crystal  symmetry  case  method  remark  result
NaPBr4  Cmcm  -  PBE+D3(BJ)  -  mean atomic volume 32.8 Å^3/atom
titanium carbide (Ti3C2)  R3m  -  optB86b-vdW  -  average DOS within approximately ±0.2 eV of the Fermi level 0.463 states/eV per atom
ordered Ge0.75Sn0.25  Cm  -  GFN1-xTB (tight binding)  -  mean atomic volume 26.1 Å^3/atom
B2NP  P3m1  ε_[0001] = +2%, uniaxial  GFN1-xTB (tight binding)  -  mean atomic volume 9.1 Å^3/atom
zirconium tin oxide (ZrSnO4)  P-3m1  biaxial ε_∥ = -1.5%, (0001) plane  GW (G₀W₀@PBE)  -  theoretical smallest valence-to-conduction band gap at the same k-point 4.075 eV
Ti3MoCN3  Amm2  -3% biaxial strain in the (001) plane  MACE-MPA-0 (machine-learned potential)  -  mean atomic volume 9.4 Å^3/atom
tin tungsten chromium sulfide (Sn2WCrS8)  -  nanosheet, in-plane strain: +4.5%, biaxial  r²SCAN  -  magnetic moment per atom 0.15 μB/atom
PbCaHfSnO6  F-43m  -  vdW-DF-C09  -  mean atomic volume 13.7 Å^3/atom
monoclinic HfO2  P21/c  -  GGA-PBE  doubtful: it includes the strain energy of another functional's geometry  E − E(P42/nmc) -47.24 meV atom⁻¹
intermetallic CoPtNi2  Pmmm  -  revPBE  -  average DOS within approximately ±0.2 eV of the Fermi level 1.172 states/eV per atom; average Fermi velocity 2.680 10⁵ m/s; spin polarization ratio near the Fermi energy -68.39 %; largest local spin magnetic moment μ_spin 1.894 μ_B
scandium vanadium germanide (ScVGe4)  F222  -  GGA-PBE  -  average DOS within approximately ±0.2 eV of the Fermi level 0.449 states/eV per atom
scandium indium aluminum nitride (ScInAlN3)  Imm2  ε_[100] = -1.5%, uniaxial  GGA-PBE  -  distance from scandium to the furthest atom in its first coordination sphere 2.311 Å; average transverse strain 0.342 %
Ag2CuAl2  Immm  +0.5% biaxial strain in the (001) plane  EAM (force field)  doubtful: it relaxed to a cell whose proportions differ from the given one's by over 8%  mean atomic volume 16.0 Å^3/atom
intermetallic LaNiIn2  Cmcm  -  GGA-PBE  -  mean atomic volume 23.6 Å^3/atom
ordered WS1.75Te0.25  Cm  ε_[100] = +1.6%, uniaxial  GFN1-xTB (tight binding)  -  mean atomic volume 17.6 Å^3/atom
thortveitite-type indium pyrosilicate  -  biaxial ε_∥ = -1.5%, (100) plane  LDA  -  strain energy 4.026 meV atom⁻¹; mean in-plane normal stress in the tension-positive convention -3.511 GPa